crystal & system & method & remark & S binding energy with E$_F$ at the conduction band edge of a-InGaZnO$_4$ (free-atom reference, positive = bound) [eV] \\
\hline
defect complex of an oxygen vacancy and an added sulfur atom near the a-SiO$_2$/a-InGaZnO$_4$ heterointerface & a-InGaZnO$_4$ side of interface 1, d = 1.3 Å & r2SCAN & one site in one model; a lower structure may be missing; not checked against measurements & 3.56 \\